First-principles data

We ran r²SCAN+rVV10 on VMg3S4(310) (Pm-3m, No. 221) and found that its surface energy is 0.9 J/m2.
When Ge7Te8 (Fm-3m) is calculated with r²SCAN+rVV10, the shear modulus is 28 GPa and the Young's modulus is 71 GPa.